{"compound": "bare Ru(0001)", "system": "reaction MeSO3H → CH3O3S* + H* (by C-H scission; MeSO3H = methanesulfonic acid), 1.01 nm² cell", "method": "optB88-vdW//r2SCAN+rVV10", "remark": "not checked against measurements", "reaction energy before product desorption, relative to the separated reactants, with the surface annealed [eV]": -1.44}
{"compound": "clean Mo(110)", "system": "reaction MoO2Cl2 → MoOCl2* + O* at a full inhibitor layer of CF3C2H4SH (bound by CF3C2H4SH → C3H4SF3* + ½ H2; 5.9 per nm²), less one molecule per cell,, supercell area of 1.54 nm²", "method": "r2SCAN+rVV10", "remark": "not checked against measurements; other bonds change too; the inhibitors move aside, over an unknown barrier; the reference layer relaxed to a lower form", "reaction energy from the separated reactants to the adsorbed products [eV]": -3.64}
{"compound": "fluorine-terminated TiN(111) with fluorine on every site that the next nitrogen layer would occupy", "system": "reaction F* + HfCp(NMe2)3 → NMe2* + Hf(C5H5)F(NMe2)2 (HfCp(NMe2)3 = (cyclopentadienyl)tris(dimethylamido)hafnium), supercell area of 0.93 nm²", "method": "r2SCAN+rVV10", "remark": "not checked against measurements", "reaction energy from the separated reactants to the adsorbed products [eV]": -0.27, "reaction energy including product desorption, relative to the separated reactants [eV]": 0.46, "byproduct desorption energy, E_des [eV]": 0.73}
{"compound": "a-HfO2 with a surface OH coverage of 6.7 per nm²", "system": "reaction O-H* + LaCp3 → O-La(C5H5)2* + CpH (LaCp3 = tris(cyclopentadienyl)lanthanum) at a full inhibitor layer of aniline (bound by aniline + OH* → C6H6N* + H2O; 4.2 per nm²), supercell area of 1.19 nm²", "method": "r2SCAN+rVV10", "remark": "not checked against measurements; a surface atom is drawn up, over an unknown barrier; one patch of a glass that a learned potential made", "reaction energy from the separated reactants to the adsorbed products [eV]": 1.22, "reaction energy including product desorption, relative to the separated reactants [eV]": 1.65}
{"compound": "amorphous WO3 with 4.1 OH per nm² (a model of tungsten's native oxide), carrying the product of O-H* + Ru(cymene)(chd) → O-Ru(chd)(cymene·H)*", "system": "reaction Ru(chd)(cymene·H)* + H2 → Ru(cymene·H)(H2)* + chd, 1.46 nm² cell", "method": "HSE06-D3(BJ)//r2SCAN+rVV10", "remark": "not checked against measurements; one patch of a glass that a learned potential made", "reaction energy including product desorption, relative to the separated reactants [eV]": 0.81}
{"compound": "clean Cu(111)", "system": "reaction [C4H9S]* + AlH3(NMe3) → [C4H9S]AlH3* + NMe3 (AlH3(NMe3) = trihydrido(trimethylamine)aluminium) at a full inhibitor layer of butanethiol (bound by BuSH → C4H9S* + ½ H2; 6.1 per nm²), supercell area of 1.48 nm²", "method": "optB88-vdW//r2SCAN+rVV10", "remark": "not checked against measurements", "reaction energy from the separated reactants to the adsorbed products [eV]": 1.37, "reaction energy including product desorption, relative to the separated reactants [eV]": 1.74}
{"compound": "amorphous Si3N4 with 4.3 NH2 and 4.3 NH per nm²", "system": "reaction [C9H21NO3Si]H* + HfCl4 → [C9H21NO3Si]HfCl3* + HCl at a full inhibitor layer of (3-aminopropyl)triethoxysilane (bound by APTES → SiC9H22NO3* + H*; 1.7 per nm²), less one molecule per cell,, 1.16 nm² cell", "method": "HSE06-D3(BJ)//r2SCAN+rVV10", "remark": "not checked against measurements; its edge-sharing tetrahedra may be unusually reactive; one patch of a glass that a learned potential made; the slab has a lower form", "reaction energy including product desorption, relative to the separated reactants [eV]": -0.43}
{"compound": "amorphous SiO2 with 4.1 OH per nm²", "system": "reaction [C6H5O3P]H* + Ru(EtCp)2 → [C6H5O3P]Ru(EtCp)* + EtCpH (Ru(EtCp)2 = bis(ethylcyclopentadienyl)ruthenium) at a full inhibitor layer of phenylphosphonic acid (bound by PhPO3H2 + OH* → PC6H6O3* + H2O; 3.4 per nm²), less one molecule per cell,, 1.45 nm² cell", "method": "HSE06-D3(BJ)//r2SCAN+rVV10", "remark": "not checked against measurements; one patch of a glass that a learned potential made; the slab has a lower form", "reaction energy from the separated reactants to the adsorbed products [eV]": 0.63}
{"compound": "amorphous MoO3 slab with a surface OH density of 4.1 per nm², modeling the native oxide on molybdenum", "system": "reaction Ru(PhEt)(Et-chd) → C16H21Ru* + H* (by C-H scission; Ru(PhEt)(Et-chd) = (1-ethyl-1,4-cyclohexadiene)(ethylbenzene)ruthenium), supercell area of 1.46 nm²", "method": "r2SCAN+rVV10", "remark": "not checked against measurements; one patch of a glass that a learned potential made", "reaction energy from the separated reactants to the adsorbed products [eV]": -2.03}
{"compound": "a-Ta2O5 with a surface OH coverage of 4.7 per nm²", "system": "reaction O-H* + Ru(cymene)(chd) → O-Ru(cymene)(chd·H)* (Ru(cymene)(chd) = (1,3-cyclohexadiene)(p-cymene)ruthenium), supercell area of 1.27 nm²", "method": "HSE06-D3(BJ)//r2SCAN+rVV10", "remark": "not checked against measurements; one patch of a glass that a learned potential made; other bonds change too; the slab has a lower form", "reaction energy from the separated reactants to the adsorbed products [eV]": -1.24}
{"compound": "4H-SiC(0001), with one H on each top Si atom", "system": "reaction Si-H* + HfCp(NMe2)3 → Si-NMe2* + HfH(C5H5)(NMe2)2 (HfCp(NMe2)3 = (cyclopentadienyl)tris(dimethylamido)hafnium), 0.98 nm² cell", "method": "r2SCAN+rVV10", "remark": "not checked against measurements; on the hexagonally stacked one of this polytype's two terraces", "reaction energy from the separated reactants to the adsorbed products [eV]": 0.11, "reaction energy including product desorption, relative to the separated reactants [eV]": 0.74, "byproduct desorption energy, E_des [eV]": 0.62}
{"compound": "Si(100)-(2×1), with one H on each dimer atom, carrying the product of Ru(chd)(CO)3 → Ru(chd)(CO)2* + CO", "system": "reaction RuH(chd)(CO)2* + H2 → RuH(chd)(CO)(H2)* + CO, supercell area of 1.18 nm²", "method": "ωB97M-V//r2SCAN+rVV10", "remark": "not checked against measurements; other bonds change too", "reaction energy from the separated reactants to the adsorbed products [eV]": 0.86, "reaction energy including product desorption, relative to the separated reactants [eV]": 1.02, "byproduct desorption energy, E_des [eV]": 0.16}
{"compound": "bare W(110)", "system": "reaction MoOCl4 → MoOCl3* + Cl* at a full inhibitor layer of butanethiol (bound by BuSH → C4H9S* + ½ H2; 6.1 per nm²), less one molecule per cell,, 1.48 nm² cell", "method": "optB88-vdW//r2SCAN+rVV10", "remark": "not checked against measurements; other bonds change too; the inhibitors move aside, over an unknown barrier; the reference layer relaxed to a lower form", "reaction energy from the separated reactants to the adsorbed products [eV]": -3.87}
{"compound": "disordered RuO2 layer on Ru(0001), with 3.8 OH per nm² (a model of ruthenium's native oxide), carrying the product of O-H* + Ru(tmm)(CO)3 → O-Ru(CO)3(tmm·H)*", "system": "reaction Ru(CO)3(tmm·H)* + H2 → RuH(CO)3* + tmm·H2, 1.57 nm² cell", "method": "optB88-vdW//r2SCAN+rVV10", "remark": "not checked against measurements; its electronic state is in doubt; one patch of a glass that a learned potential made", "reaction energy from the separated reactants to the adsorbed products [eV]": -0.62, "reaction energy including product desorption, relative to the separated reactants [eV]": 0.85, "ΔE, separated reactants → separated products, annealed surface [eV]": 0.42, "byproduct desorption energy, E_des [eV]": 1.47}
{"compound": "clean Co(0001)", "system": "reaction Hf(MeCp)2Me2 → Hf(MeCp)Me2* + MeCp* (Hf(MeCp)2Me2 = dimethylbis(methylcyclopentadienyl)hafnium), supercell area of 1.47 nm²", "method": "optB88-vdW//r2SCAN+rVV10", "remark": "not checked against measurements", "reaction energy from the separated reactants to the adsorbed products [eV]": -2.07}